According to r2SCAN, Ti4GaC3 (space group P6_3/mmc) has a lattice parameter along the a axis of 3.083 angstrom, a lattice parameter c of 23.19 angstrom, a mass density of 5.169 g cm⁻³ and an average nearest-neighbour interatomic distance of 2.194 angstrom. Experiment gives it a = 3.06 Å (MAX phase).
According to PBEsol, YMnFeGe2 (space group I-4m2) (biaxially strained by +1.5% in the (001) plane) has a lattice parameter along the a axis of 3.946 angstrom, a lattice parameter c of 10.32 angstrom, a mass density of 7.131 g cm⁻³, an average nearest-neighbour interatomic distance of 2.507 angstrom, a shortest Fe nearest-neighbour distance of 2.367 angstrom and a maximum first-shell Fe–neighbour separation r_max of 2.367 angstrom.
According to r2SCAN, Ir4CoAl5 (space group P4/mmm) has a lattice parameter along the a axis of 2.970 angstrom, a lattice parameter c of 14.78 angstrom, a mass density of 12.27 g cm⁻³, an average nearest-neighbour interatomic distance of 2.550 angstrom, a shortest Ir nearest-neighbour distance of 2.573 angstrom and a maximum first-shell Ir–neighbour separation r_max of 3.016 angstrom.
At the PBEsol level, La4SnPTe2 (space group P2/m) shows a lattice parameter along the a axis of 7.717 angstrom, a lattice parameter b of 4.448 angstrom, a lattice parameter c of 7.803 angstrom, a mass density of 6.308 g cm⁻³, an average nearest-neighbour interatomic distance of 3.097 angstrom and a β (conventional cell) of 109.3 deg.